DFT results

Formula  Symmetry  Case  Method  Work function [eV]
NbCuAl  I4mm  (100) surface, 8.6 Å film  r²SCAN  3.89
K2NaZnF6 (110) surface  Fm-3m  5.9 Å slab  LDA  7.63